Computed values

Task: estimate the GFN1-xTB (tight binding) result for rock-salt VC in Fm-3m (+2% biaxial strain in the (001) plane, other dimensions held).
Answer: lowest zone-center optical phonon frequency (negative if imaginary) 374.3 cm^-1

Q: What does PET-OMat-S (machine-learned potential) give for Al3Sn in I4/mmm?
A: The lowest zone-center optical phonon frequency (negative if imaginary) is 78.77 cm^-1.

Task: estimate the MACE-MPA-0+D3(BJ) (machine-learned potential) result for a freestanding sheet of BiSbTe3 (-1% in-plane biaxial strain).
Answer: lowest zone-center optical phonon frequency (negative if imaginary) 43.76 cm^-1

Q: What does GGA-PBE give for RhNiAl2 in P4/mmm?
A: The lowest zone-center optical phonon frequency (negative if imaginary) is 118.7 cm^-1.

Task: estimate the LDA result for ordered Cd0.5Hg0.5Te in P3m1.
Answer: lowest zone-center optical phonon frequency (negative if imaginary) 22.81 cm^-1

Q: What does GFN1-xTB (tight binding) give for zinc-blende CuCl in F-43m (+2% uniaxial strain along [001])?
A: The lowest zone-center optical phonon frequency (negative if imaginary) is 214.8 cm^-1.

Task: estimate the GGA-PBE result for LaPd2Si2 in I4/mmm.
Answer: lowest zone-center optical phonon frequency (negative if imaginary) 98.65 cm^-1

Task: estimate the LDA result for B20 CoSi in P213.
Answer: lowest zone-center optical phonon frequency (negative if imaginary) 204.9 cm^-1